1. MnGeO₂ (P4/nmm): HSE06 net magnetization 1.2 μB/atom
2. TaWS₂Se₂ (Pm): LDA DOS near E_F (about ±0.4 eV) 0.345 states/eV per atom
3. Ag₂MnSeO₆ (R3): LAK net magnetization 0.3 μB/atom
4. Ba3RuO6 (C2/m): PBEsol cell volume per atom 16 A^3/atom